{"formula": "PbSi4C4Sn", "sg": "R3m", "xc": "LDA", "remark": "doubtful", "density of electronic states g(E) within roughly 0.2 eV on either side of the Fermi level [states/eV per atom]": 0.153}